cubic Li2S(110)/orthorhombic BaMgF4(010) interface by r²SCAN+rVV10 with HSE06 band edges => VBO (Li2S − BaMgF4) 5.29 eV, CBO (Li2S − BaMgF4) 0.151 eV
tetragonal ZnF2(100) on monoclinic In2Ge2O7(111) by r²SCAN+rVV10 => work of separation 1.30 J m⁻², shortest interatomic distance across the interface 1.97 Å, interface dipole 0.521 eV
DyNi2Si (space group #166) by r2SCAN => bulk modulus B_0 126 GPa
body-centered tetragonal In(101) on cubic Lu2O3(110), fit 2 by r²SCAN+rVV10 (remark: this method failed a lab check: work of separation) => work of separation 0.892 J m⁻²
Tb on BP(001) by r²SCAN with HSE06 band edges (remark: this method failed a lab check: a barrier's change between two contacts on one III–V crystal; this method failed a lab check: a barrier's change between two nitrides or other such compounds on Si or Ge; 4f levels left out) => electron Schottky barrier 1.04 eV, hole Schottky barrier 0.908 eV
Fm-3m Xe(100) on P-4m2 InGaAs2(100) [zincblende (110)] by r²SCAN+rVV10 => work of separation 0.131 J m⁻², shortest interatomic distance across the interface 3.95 Å, interface dipole -0.179 eV
Ta4NiP (space group #125) by r2SCAN => formation enthalpy -0.6 eV/atom
4H SiC(11-20)/orthorhombic AlGaN2(100) [wurtzite (11-20)] interface, fit 2 by r²SCAN+rVV10 with HSE06 band edges => VBO (SiC − AlGaN2) 1.44 eV, CBO (SiC − AlGaN2) 0.192 eV